First-principles data

Compound & Space group & System & Theory & Remark & Result \\
\hline
an adlayer of C2H5 on Al-terminated RuAl(100) & - & 1.07 nm² cell & rev-vdW-DF2 & - & eΦ at an adsorbate coverage of 4.7 per nm² 4.18 eV; q_Bader per adsorbate (average, 4.7 nm⁻²) -0.76 e; eΦ at an adsorbate coverage of 5.6 per nm² 4.29 eV; q_Bader per adsorbate (average, 5.6 nm⁻²) -0.75 e; eΦ at an adsorbate coverage of 6.5 per nm² 4.37 eV; q_Bader per adsorbate (average, 6.5 nm⁻²) -0.74 e \\
α-cristobalite SiO2(101) with 4.9 single silanols per nm² & - & band of the Ru-C stretch of CH bonded to two C and Ru (mixed with the skeletal bend at Ru bonded to five C and two O; skeletal bend at CH bonded to two C and Ru; one mode per cell) at the reacting site after the step O-H* + Ru(EtCp)(dmpd) → O-Ru(EtCp)* + Hdmpd (dmpd = 2,4-dimethylpentadienyl), 1.6 nm² cell & DFT-PBEsol & not checked against measurements; the product may have lower forms; less sure, as it couples to atoms that were held; rough, from few k-points & absolute IR intensity A per cell (E ∥ surface, both directions summed) 1.6 km/mol \\
Si & Fd-3m & ordered Ti-for-Si substitution (1 per 16 Si sites), electrically neutral F-43m cell of Si15Ti, tensile test along [111], fully relaxed apart from the imposed strain & DFT (r2SCAN) & - & lateral strain normal to both the tensile axis and [1-10] at 1% elongation -0.2 %; lateral strain normal to both the tensile axis and [1-10] at 2.5% elongation -0.6 %; lateral strain normal to both the tensile axis and [1-10] at 5% elongation -1.1 %; lateral strain normal to both the tensile axis and [1-10] at 7.5% elongation -1.6 %; lateral strain normal to both the tensile axis and [1-10] at 10% elongation -2.1 %; lateral strain normal to both the tensile axis and [1-10] at 12.5% elongation -2.5 % \\
bare (010) surface of NiSi (space group Pnma, b < a and b < c) & - & Cl atom (in Cl3Ti; bonded to Ti, and to Si of the surface; one of 2 alike) of reacted TiCl4 (split into Cl3Ti (on Ni and Si) and Cl (on Si)), surface coverage 0.89 nm⁻² & r²SCAN ΔSCF on r²SCAN+rVV10 geometries & not checked against measurements; the thin slab distorts; the surface is metastable, as it has a lower form; other products may be lower & Cl 2p3/2 BE shift (after adding the work function of the surface without adsorbates, reference: Cl attached to Ti in TiCl4 vapor) -2.39 eV; Cl 2p3/2 XPS shift due to initial-state effects, relative to Ti-bound Cl in TiCl4 vapor, after adding the work function of the surface without adsorbate 0.00 eV; Cl 2p3/2 BE shift due to final-state effects, referenced to Cl bound to Ti in TiCl4 vapor (WF of the adsorbate-free surface added to the BE) -2.39 eV \\
unsupported (110) nanosheet comprising 16 cationic layers of m-Hf0.5Zr0.5O2 (P21/c) & - & alternating Hf/Zr atomic layers, clean surfaces & r²SCAN+rVV10 & not checked against measurements; the k-mesh can miss a band edge & higher of the two faces' vacuum levels minus the valence band edge energy 5.97 eV; IP (surface with the lower vacuum level) 5.80 eV; EEA on the high-vacuum-level side of the film 1.97 eV; electron affinity (E_vac − EC), lower-E_vac surface 1.80 eV; theoretical bandgap (counting any surface states) 4.00 eV \\
gaseous GaH(NH3) & - & name: amminehydridogallium & binary-encounter-Bethe (BEB) theory on Hartree-Fock orbitals with an ωB97M-V threshold & not checked against measurements & electron-impact ionization rate constant (Maxwellian EEDF, Te = 2 eV) 1e-15 m³/s; electron-impact ionization rate constant (Maxwellian EEDF, Te = 3 eV) 4.9e-15 m³/s; electron-impact ionization rate constant (Maxwellian EEDF, Te = 5 eV) 2e-14 m³/s; electron-impact ionization rate constant (Maxwellian EEDF, Te = 10 eV) 7.1e-14 m³/s \\
Pca2_1 ZrO2:(Gd,Ti) with 12.5% Gd and 6.25% Ti on the cation sublattice and 3.12% charge-compensating V_O on the O sublattice & - & mechanically free, single Zr26Gd4Ti2O62 SQS, monodomain, long axis as 1, polarization as 3, sign of P taken from the fluorite reference & DFT (LDA) & not checked against measurements; the polar phase is strongly distorted & 33 component of the piezoelectric strain tensor d -1.6 pm/V; 31 component of the piezoelectric strain tensor d 0.8 pm/V; 32 component of the piezoelectric strain tensor d -0.9 pm/V; 15 component of the piezoelectric strain tensor d 2.2 pm/V; 24 component of the piezoelectric strain tensor d 12.2 pm/V; d33,f piezo coefficient of a clamped thin film (c-axis direction) -1.74 pm/V \\
gas-phase reaction Al(CH3CH(CH2)CH3)2(CH3) → AlH(CH3CH(CH2)CH3)(CH3) + CH3C(CH2)CH3 & - & - & r²SCAN-D4//PBE0-D3(BJ) & the same calculation in ωB97M-V missed its lab check & heat of reaction, ΔH, at 298 K 105.3 kJ mol⁻¹ \\
glassy HfF4 & - & reaction Hf* + 4 F* + 2 SiBr4(g) → Hf vacancy + HfF2Br2(g) + 2 SiFBr3(g) at a top Hf atom (originally bonded to 6 F), lateral cell area of 1.39 nm² & HSE06-D3(BJ)//r²SCAN+rVV10 & r2SCAN+rVV10 missed its lab check on which materials etch; one site of one small amorphous model & overall energy of reaction per atom etched 2.13 eV \\
reaction of NbCl5 with Si2H6 to form Nb(SiH3)Cl4 and SiH3Cl in the gas phase & - & - & PBE0-D3(BJ) on a saddle from the learned potential OrbMol-v2 & not checked against measurements; DFT didn't confirm this saddle & electronic energy change from the separated reactants to the transition structure on the singlet potential energy surface 102.7 kJ mol⁻¹ \\
ZrO2:Co (Pca2₁, 9.38% cation-site substitution, 4.69% of O sites vacant for charge balance) & - & relaxed lattice parameters and positions (zero stress), one Zr29Co3O61 SQS, no configurational averaging & r²SCAN+rVV10 & not checked against measurements & tr(ε∞)/3 5.01 \\
tetragonal (P42/nmc) Hf0.5Zr0.5O2 doped with 12.5 at.% Ce (cation basis) & - & relaxed lattice parameters and positions (zero stress), one Hf14Zr14Ce4O64 SQS, no configurational averaging & DFT (r2SCAN) & the tetragonal cell has distorted in this method & shortest pseudocubic lattice parameter 5.135 angstrom; intermediate pseudo-cubic cell parameter 5.138 angstrom; longest pseudocubic lattice parameter 5.248 angstrom \\
a-HfO2-coated a-In2O3 & - & Hf atom (bonded to 6 O at 2.00 to 2.24 Å; 5.7 Å into the amorphous HfO2 from the interface) in a stack & HSE06 ΔSCF & atoms' shifts narrowly missed their lab check; one small model of the interface; the frozen core made Hf's shifts 21% too large in test molecules & ΔEB(Hf 4f) referenced to the average line position inside the a-HfO2 layer 0.14 eV \\
step in which adsorbed AlI3 and adsorbed NiCl2 react to give adsorbed AlClI3 and adsorbed NiCl on Al/Ni-terminated NiAl(110) & - & - & rev-vdW-DF2 & this method puts whole depositions too far uphill; an adsorbate has partly split & surface reaction energy ΔE, each adsorbate in its own cell -0.33 eV \\
electron-induced heterolytic cleavage TeOCl2 → TeCl2⁺ + O⁻ in the gas phase & - & - & B2GP-PLYP-D3(BJ)//ωB97X-D3(BJ) & not checked against measurements & 0 K thermochemical threshold energy 11.09 eV \\
restructured amorphous Al2O3 surface bearing OH groups following uptake of 7.2 HCl per nm² & - & removal of one surface atom as H2O(g), lateral cell area of 1.11 nm² & r²SCAN+rVV10 & not checked against measurements; a rebuilt layer, which a real surface needn't reach; an upper bound; one patch of a glass that a learned potential made & E_removal (easiest site found, any ligands from the surface) 1.20 eV \\